DFT results

* α-cristobalite SiO2(101) with 4.9 single silanols per nm², reaction O-SiH2(NHtBu)* + O3 → O-SiH(NHtBu)(OOOH)* (oxidant's insertion; following O-H* + SiH2(NHtBu)2 → O-SiH2(NHtBu)* + tBuNH2; the grafted Si is bonded to one O of the surface), 1.63 nm² cell: transition-state theory on HSE06-D3(BJ)//r2SCAN+rVV10 (remark: not checked against measurements; one determinant describes ozone poorly) log10 of the rate constant in s⁻¹ from the adsorbed state at 300 °C 9.8, log10 of the rate constant in s⁻¹ from the adsorbed state at 400 °C 10.1